Computed values

Compound  Symmetry  System  Theory  Result
cubic Li3BiO4  I-43m  in the Li3NbO4 lattice  G0W0+BSE  binding energy Eb of the lowest-energy direct exciton 0.767 eV; n at 589 nm including e–h interaction 2.068
triclinic C6H14N4O4S2  P-1  -  G0W0+BSE  binding energy Eb of the lowest-energy direct exciton 2.078 eV; excitation energy of the lowest-lying bright excitonic state 4.886 eV; n at 589 nm including e–h interaction 1.624
beta-zinc pyrovanadate  -  -  HSE06+BSE  binding energy Eb of the lowest-energy direct exciton 1.212 eV; excitation energy of the lowest-lying bright excitonic state 2.950 eV; n at 589 nm including e–h interaction 2.233
NaH2I  P21/m  -  HSE06+BSE  binding energy Eb of the lowest-energy direct exciton 1.135 eV; excitation energy of the lowest-lying bright excitonic state 4.262 eV; n at 589 nm including e–h interaction 1.880
monoclinic Si2H2Cl4  P21/c  at a pressure of 4 GPa  HSE06+BSE  binding energy Eb of the lowest-energy direct exciton 1.200 eV; excitation energy of the lowest-lying bright excitonic state 4.410 eV; n at 589 nm including e–h interaction 2.001
cubic Cs2LiAlH6  Fm-3m  in the Rb2LiAlH6 lattice  HSE06+BSE  binding energy Eb of the lowest-energy direct exciton 0.512 eV; 589 nm reflectivity 14.02 %; refractive index n (λ = 589 nm) 2.197
monoclinic NaZrPO5  C2/c  +1.2% biaxial strain parallel to (001)  HSE06+BSE  binding energy Eb of the lowest-energy direct exciton 1.443 eV; excitation energy of the lowest-lying bright excitonic state 4.873 eV; strong-absorption onset (α = 10 μm⁻¹) 4.734 eV; 589 nm reflectivity 9.702 %; refractive index n (λ = 589 nm) 1.905
monoclinic C3H5AuClN  P21/m  at a pressure of 4 GPa  HSE06+BSE  binding energy Eb of the lowest-energy direct exciton 1.286 eV; excitation energy of the lowest-lying bright excitonic state 2.998 eV; n at 589 nm including e–h interaction 2.101
orthorhombic SrO2 (strontium peroxide)  Pnma  +0.8% biaxial strain parallel to (001)  HSE06+BSE  binding energy Eb of the lowest-energy direct exciton 2.568 eV
K2NaYCl6  R-3  +3% biaxial strain in the (0001) plane  HSE06+BSE  binding energy Eb of the lowest-energy direct exciton 1.869 eV; excitation energy of the lowest-lying bright excitonic state 4.860 eV; strong-absorption onset (α = 10 μm⁻¹) 4.869 eV; 589 nm reflectivity 7.453 %; refractive index n (λ = 589 nm) 1.751
tetragonal BeCaO2  I-42d  (001)-plane biaxial strain: +1.5%, cell clamped out of plane  HSE06+BSE  binding energy Eb of the lowest-energy direct exciton 0.761 eV; 589 nm reflectivity 10.42 %; refractive index n (λ = 589 nm) 1.953
CrBO4  I-4  -  HSE06+BSE  binding energy Eb of the lowest-energy direct exciton 2.036 eV; excitation energy of the lowest-lying bright excitonic state 1.960 eV; strong-absorption onset (α = 10 μm⁻¹) 2.097 eV